First-principles data

formula & space group & system & method & result \\
\hline
CuMn$_{2}$Se$_{3}$ & Cmc2$_{1}$, orthorhombic & - & r²SCAN+rVV10 & volume 22.9 Å³ per atom \\
NiPd$_{4}$Cu$_{3}$ & Im$\bar{3}$m, cubic & treated as non-magnetic & r2SCAN & formation energy -0.06 eV per atom \\
SrYCuTe₃ & Cmcm & - & r²SCAN+rVV10 & magnetic moment 0.00 μB per atom \\
BaVO3 & P63/mmc & - & r2SCAN & volume 13.7 Å³ per atom \\